DFT results

According to MACE-MPA-0 (machine-learned potential), TiTaSi4 (Amm2, no. 38) has a cell volume per atom of 14 Å³ per atom.
At the MACE-MPA-0 (machine-learned potential) level, a MnP-type nickel monosilicide(001) slab (slab thickness = 8.2 Å) shows a specific surface energy of 1.9 J/m2.
According to PBE, a hafnium zirconate(100) slab (I-4m2, no. 119) (slab thickness = 6.0 Å) has a specific surface energy of 0.9 J/m2.
According to r2SCAN, a GaAlPSb(11-20) slab (P3m1, no. 156) (slab thickness = 4.1 Å) (remark: doubtful: it includes the strain energy of another functional's geometry) has a specific surface energy of 0.5 J/m2.
At the PBEsol level, a neutral vacancy on the O sublattice (VO) in LaAgO2 (P63/mmc, no. 194) (32-atom supercell, referenced to the pure elements) (remark: doubtful: it includes the strain energy of another functional's geometry) shows a defect formation energy of 4.3 eV.
According to PBEsol, a HfPtSi2(100) slab (Pmn21, no. 31) (slab thickness = 6.2 Å) has a vacuum work function of 4.5 eV.
At the PET-OMat-S (machine-learned potential) level, a zinc blende cadmium(II) selenide(110) slab (F-43m, no. 216) (slab thickness = 12.9 Å) shows a specific surface energy of 0.3 J/m2.
At the r2SCAN level, the (11-20) surface of TaNbCN (R-3m) (6.3 Å film) shows a mean density of states in a window of roughly ±0.2 eV centred on E_F of 0.506 states/eV per atom.
At the PBE0 level, Sc3InAl2N6 (Cm) shows a calculated band gap E_g of 3.0 eV.
According to r2SCAN, neutral interstitial Xe (Xe(i)) in HfWO5 (Pmc21, no. 26) (28-atom supercell, referenced to the pure elements) (remark: doubtful: it includes the strain energy of another functional's geometry) has a defect formation energy of 0.8 eV.
According to PBE, a neutral vacancy on the C sublattice (VC) (next to 6 Ta) in Ta3TiC4 (Pm-3m, no. 221) (32-site supercell) has a mean density of states in a window of roughly ±0.4 eV centred on E_F of 0.325 states/eV per atom.
At the vdW-DF2 level, cubic barium tin oxide shows a Voigt–Reuss–Hill shear modulus of 79.46 GPa, a modulus of elasticity (Hill average) of 189.5 GPa, a stiffness matrix element C11 of 205.2 GPa, a stiffness matrix element C12 of 51.44 GPa, a stiffness matrix element C44 of 81.21 GPa and a Hill-averaged Poisson ratio of 0.193. In experiments on it, the shear modulus is 99.9 GPa (cubic, ceramic), the Young's modulus is 244 GPa (cubic, ceramic) and the Poisson's ratio is 0.22 (cubic, ceramic, 298 K, about 95% dense, derived from measured E and G).
At the PBEsol level, a neutral Ti-on-Hf antisite defect (TiHf) in Hf3TiN4 (Pm-3m, no. 221) (32-site supercell) shows a mean density of states in a window of roughly ±0.4 eV centred on E_F of 0.359 states/eV per atom.
According to r2SCAN+D4, AlGaTeSe (P3m1, no. 156) has a cell volume per atom of 28 Å³ per atom.
At the WC level, an atomically thin sheet of Hf2Zr2P4I3Cl (remark: doubtful) shows an ionization potential of 5.4 eV.
At the PBE level, In5GaAs6 (Cm) shows a unit-cell parameter a of 7.485 Å, a lattice parameter b of 12.97 Å, a c of 7.488 Å, a ρ_calc of 5.298 g/cm^3, a ⟨d_NN⟩ of 2.599 Å and a conventional unit cell angle β of 109.4 °.
According to PBE, a Pb substitutional on Nb (Pb(Nb)) in VNbCN (P3m1, no. 156) (x_Pb = 11.1%) has a mean density of states in a window of roughly ±0.4 eV centred on E_F of 0.484 states/eV per atom.
At the PBE level, a neutral Zn vacancy in MgCaZnO3 (P3m1) (24-atom cell) shows a calculated maximum gap around the Fermi energy of 2.181 eV and a calculated occupied-unoccupied gap of 0.087 eV.
At the PET-OMAD-S+D3(BJ) (machine-learned potential) level, LaY3Ge2I4 (Pm, no. 6) shows a Voigt–Reuss–Hill shear modulus of 15.37 GPa, a modulus of elasticity (Hill average) of 39.72 GPa, an ω_max(Γ) of the simulation cell of 209.5 1/cm, a ΔE_mix vs. R-3m La2GeI2 and R-3m Y2GeI2 of 8.669 meV atom⁻¹ and a Hill-averaged Poisson ratio of 0.292.
According to r2SCAN, the (10-10) surface of CoAg (R-3m) (5.5 Å film) (remark: doubtful: it includes the strain energy of another functional's geometry) has a specific surface energy of 1.2 J/m2.
According to r2SCAN, MgNi2Ga (Fm-3m) has a cell volume per atom of 12 Å³ per atom.
According to HSE06, a N substitutional on O (NO) (next to 2 Ti) in BaPbTi2O6 (I4mm, no. 107) (on 1 of 24 sublattice sites) (remark: doubtful) has a calculated maximum gap around the Fermi energy of 1.773 eV.
According to PBEsol, a BaZnAsF(100) slab (P4/nmm, no. 129) (slab thickness = 8.4 Å) has an ionization potential of 3.6 eV.
According to Stillinger-Weber (force field), Hg2ZnTe3 (Imm2, no. 44) has a lowest zone-center optical phonon frequency (negative if imaginary) of 46.69 1/cm.
According to rev-vdW-DF2, WMoS2Se2 (Pm) has a cell volume per atom of 19 Å³ per atom.
At the PBE level, HfTiSi4 (P21/m, no. 11) shows a mean density of states in a window of roughly ±0.4 eV centred on E_F of 0.270 states/eV per atom.
At the PET-OMat-S (machine-learned potential) level, MgAg2 (C2/m) shows an enthalpy of formation of -0.1 eV/atom.
According to PET-OMat-S (machine-learned potential), PdNiGe2 (P21/m, no. 11) has a Voigt–Reuss–Hill shear modulus of 44.71 GPa and a modulus of elasticity (Hill average) of 119.7 GPa.
At the r2SCAN+D3(BJ) level, WMoSe4 (C2/m, no. 12) shows a cell volume per atom of 21 Å³ per atom.
At the revTPSS level, the (100) surface of Ga2AlAsSb2 (Imm2) (8.6 Å film) shows an ionization potential of 4.7 eV.
At the SevenNet-l3i5+D3(BJ) (machine-learned potential) level, In2Hf2O7 (C2/m, no. 12) shows an enthalpy of formation of -2.6 eV/atom.
At the PBE level, a monoclinic Cr3Se4(001) slab (slab thickness = 17.2 Å) shows a specific surface energy of 1.0 J/m2.